Simulation summary

WC-type VC; PBE; ρ 5.612 g/cc; average nearest-neighbor distance ⟨dNN⟩ 2.114 angstrom; cell parameter a 2.839 angstrom; c-axis lattice parameter 2.670 angstrom; mean distance d_avg of the 6 nearest atoms from the V site 2.114 angstrom [lab value: VC (Fm-3m): density 5.77 g/cm³ (specific gravity)]